clausthalite (PbSe), neutral Pb(i) center, supercell size: 32 atoms, chemical potential limit: Pb-rich
functional: PET-OMat-S (machine-learned potential)
formation energy: 2.10 eV

AgAl (P-6m2, hexagonal), neutral V(Al) center, supercell size: 36 atoms, chemical potential limit: Al-rich
functional: SevenNet-l3i5 (machine-learned potential)
formation energy: 0.31 eV

B2 RuAl (Pm-3m), neutral Ru vacancy, 32-atom cell, Ru-rich
functional: DFT (PBE)
formation energy: 1.60 eV

SnSiGe2 (P3m1, trigonal), neutral V(Sn) center (site 3 of 3), 36-atom supercell, referenced to the pure elements
functional: MACE-MPA-0 (machine-learned potential)
formation energy: 1.39 eV